Simulation summary

Calculations on Cu on Si's site near the interface of pseudomorphic Si0.75Ge0.25 on Si(001) (2.0 Å into the Si from interface 1, at a site bonded to 4 Si) with r2SCAN meta-GGA (remark: one site in one model; shallow levels aren't counted) yield a lowest-energy charge state with the Fermi level at the Si0.75Ge0.25 valence band edge of 0.00 e and a charge state with the lowest formation energy for E_F at the CBM of Si0.75Ge0.25 of -2 e. With HSE06 hybrid DFT, we obtain for interstitial H near the interface of nitrided SiO2 on Si0.75Ge0.25(110) strained to Si (9.5 Å into the Si0.75Ge0.25 from interface 1, bonded to 2 Si at charge +1, bonded to 1 Si at charge -1) (remark: one site in one model; shallow levels aren't counted) a lowest-energy charge state with the Fermi level at the Si0.75Ge0.25 valence band edge of 1 e and a charge state with the lowest formation energy for E_F at the CBM of Si0.75Ge0.25 of -1 e.